Computed values

## Ga5AlP2As4 in P3m1, neutral P vacancy (site 1 of 2), 36-atom cell
r2SCAN results
remark: doubtful
net spin moment of the cell: 0.250 μB
largest spin moment on one atom: 0.027 μB

## AgCd2AlS4 in #121, Hg at the Al position, sublattice concentration 1/4
LDA results
remark: doubtful: the moment doesn't fit the electron count, so bands are partly filled on this k-mesh
net spin moment of the cell: 0.574 μB
largest spin moment on one atom: 0.079 μB

## ZrMo3S5Te3 in #156, neutral native S interstitial, periodic cell with 36 atoms
HSEsol results
remark: doubtful
net spin moment of the cell: 1.796 μB

## BiAlF6 in #148, Ge at the Bi position, sublattice concentration 1/4
r²SCAN+rVV10 results
net spin moment of the cell: 1 μB
largest spin moment on one atom: 0.345 μB

## YSc5AlN7 in #8, neutral Sc-site vacancy (site 2 of 5), periodic cell with 28 atoms
MS1 results
remark: doubtful: the moment doesn't fit the electron count, so bands are partly filled on this k-mesh
net spin moment of the cell: 2.41 μB
largest spin moment on one atom: 0.431 μB

## Bi2TiO5 in #36, P at the O position (1-fold site), sublattice concentration 1/20
r2SCAN results
net spin moment of the cell: 1 μB
largest spin moment on one atom: 0.453 μB

## SnZrBr6 in C2/m, Sb substituting for Sn, 1 in 4
TASK results
net spin moment of the cell: 0.993 μB
largest spin moment on one atom: 0.420 μB

## CoCuO3 in R-3, Rh substituting for Co, 1 in 8
HISS results
remark: doubtful: the cells may be in different spin or electronic states, so their differences needn't come from the stated change
net spin moment of the cell: 16 μB

## CsKCdPb in Ama2, Ga substituting for Pb, 1 in 8
LDA results
remark: doubtful
net spin moment of the cell: 0.000 μB
largest spin moment on one atom: 0.000 μB

## Ca6GeO8 in #225, neutral Li in an interstitial position, periodic cell with 30 atoms
rMS-RPBEl results
net spin moment of the cell: 0.966 μB
largest spin moment on one atom: 0.294 μB

## BaIn2O4 in Fd-3m, neutral Ba vacancy, 28-atom cell
PBEsol results
net spin moment of the cell: 1.999 μB
largest spin moment on one atom: 0.366 μB

## CaMn2NAs in #63, neutral N-site vacancy, periodic cell with 30 atoms
BEEF-vdW results
remark: doubtful
net spin moment of the cell: 0.003 μB
largest spin moment on one atom: 3.765 μB

## SnSi6 in C2/m, neutral Sn vacancy, 42-atom cell
mBJ results
net spin moment of the cell: 2 μB
largest spin moment on one atom: 0.227 μB

## LiBaBO3 in #14, Mn at the Li position, sublattice concentration 1/4
r²SCAN+rVV10 results
net spin moment of the cell: 4 μB
largest spin moment on one atom: 3.764 μB

## Rb2SiH5F in #107, neutral H-site vacancy (site 1 of 2), periodic cell with 36 atoms
r2SCAN results
net spin moment of the cell: 0.999 μB
largest spin moment on one atom: 0.132 μB

## ordered W0.25Mo0.75 in #225, Mn at the Mo position (next to 8 Mo), sublattice concentration 1/24
r2SCAN results
remark: doubtful: the moment doesn't fit the electron count, so bands are partly filled on this k-mesh
net spin moment of the cell: 3.222 μB
largest spin moment on one atom: 3.530 μB